{"compound": "RaAl2Br6", "space_group": "R3", "method": "PET-MAD-S 1.6+D3(BJ) (machine-learned potential)", "remark": "without LO-TO splitting", "maximum zone-center phonon frequency (no LO-TO splitting) [cm-1]": 444}
{"compound": "Nb₅Ti", "space_group": "No. 187", "method": "DFT-PBEsol", "N(E) within ~0.4 eV of EF [states/eV per atom]": 1.146, "ω_max(Γ) of the simulation cell [cm-1]": 267.5}
{"compound": "Ir₂Mg₂P", "space_group": "No. 127", "method": "DFT (LDA)", "calculated band gap Eg [eV]": 0.00}
{"compound": "AlN", "space_group": "No. 216", "method": "PBEsol on HSE06 bands + SOC", "isotropically averaged electron mobility μe at room temperature [cm² V⁻¹ s⁻¹]": 634.6, "300 K electron mobility averaged within the strain plane [cm² V⁻¹ s⁻¹]": 634.6, "electron mobility perpendicular to the strained plane at room temperature [cm² V⁻¹ s⁻¹]": 634.6, "hole mobility μh at room temperature (averaged over directions) [cm² V⁻¹ s⁻¹]": 27.21, "average hole mobility in the strained plane at room temperature [cm² V⁻¹ s⁻¹]": 27.21, "hole mobility μh normal to the plane of strain at room temperature [cm² V⁻¹ s⁻¹]": 27.21, "measured": "AlN (P63mc): electron mobility = 426 cm²/(V s), hole mobility = 14 cm²/(V s) (298 K)"}